Simulation summary

## BaSrSnO4 (#107)
r²SCAN results
ΔHf: -2.61 eV/atom

## ScAl(OH)6 (#4)
r2SCAN+rVV10 results
ΔHf: -2.00 eV/atom

## LiScPb (P63/mmc)
r²SCAN results
ΔHf: -0.54 eV/atom

## manganese(II) bromide (MnBr2) (#137)
r2SCAN+U+rVV10 results
ΔHf: -1.17 eV/atom
measured: MnBr2 (trigonal, P-3m1): formation enthalpy = -379 kJ/mol (298 K)

## MnNiCuGe (#216)
r²SCAN results
ΔHf: -0.15 eV/atom

## AcTeF (P4/nmm)
r2SCAN+rVV10 results
ΔHf: -3.12 eV/atom

## Y3FeO6 (#36)
GGA-PBE results
ΔHf: -3.00 eV/atom

## ThFeSi (#109)
GGA-PBE results
ΔHf: -0.52 eV/atom

## Pb3Zn3WO6(PO4)2 (#150)
HSE results
ΔHf: -1.89 eV/atom

## Na2AgF4 (#14)
r²SCAN results
ΔHf: -2.26 eV/atom

## Cs2KTaS4 (#198)
HSE results
ΔHf: -1.39 eV/atom

## tetragonal gadolinium oxybromide
GGA-PBE results
ΔHf: -2.90 eV/atom

## RbCoMn3O8 (#160)
r2SCAN+rVV10 results
ΔHf: -1.97 eV/atom

## Fe(NH3)(NH2)Cl (P1)
r2SCAN+rVV10 results
ΔHf: -0.48 eV/atom

## Y4NiGa12 (#229)
GGA-PBE results
ΔHf: -0.57 eV/atom

## Ca2ThMn4Si4 (#107)
r²SCAN results
ΔHf: -0.50 eV/atom